Calculated properties

crystal, space group, method, magnetic moment [μB per atom]
La2SeBr2, R-3m, r2SCAN+rVV10, 0.00